Calculated properties

Compound, Symmetry, Case, Method, Quadrupolar coupling constant C_Q for nitrogen-14 [MHz], Voronoi spin population of the atom [electrons]
wurtzite GaN, P63mc, "vacancy of Ga next to interstitial F, charge -1, spin 1/2, about C1 symmetry, nucleus: N with 4 Ga at 1.94 to 1.96 Å, 2.93 Å from the atom with the most spin", r²SCAN on HSE06 geometries, -0.13, 0.035
β-Si₃N₄, -, "V(N)–Ti(Si), charge 0, spin 1/2, on the N site with 3 Si at a mean 1.73 Å, about Cs symmetry, nucleus: N with 3 Si at 1.76 to 1.77 Å and 1 Ti at 2.75 Å, 2.75 Å from the atom with the most spin", r²SCAN on HSE06 geometries, -2.00, 0.054
AlN, -, "Si(N) center, charge +1, spin 1, about Cs symmetry, nucleus: N with 4 Al at 1.87 to 1.91 Å, 3.14 Å from the atom with the most spin, mean of 2 alike", r²SCAN on HSE06 geometries, 0.26, 0.078
zinc-blende BN, -, "Hᵢ center, charge 0, spin 1/2, about C3v symmetry, nucleus: N with 1 H at 1.05 Å and 3 B at 1.52 Å, 2.36 Å from the atom with the most spin", r²SCAN on HSE06 geometries, 0.35, 0.160